Crystal, Space group, Method, Enthalpy of formation [eV atom⁻¹]
Hf6BaN9, P2/m, r2SCAN, -1.6
NiNdGe3, I4mm, r2SCAN, -0.6
Mo11Ta12CuO48, Fmm2, r2SCAN+U, -2.7
PdCaF6, R-3, r2SCAN, -2.5
Fe2Sb, R-3m, r2SCAN, 0.1
Cu4BaNaKO8, Amm2, r2SCAN+U, -1.3
Al9Ir2Cs, P4/mbm, r2SCAN, -0.4
Ni6Ga2O9, P-31m, HSE06, -1.6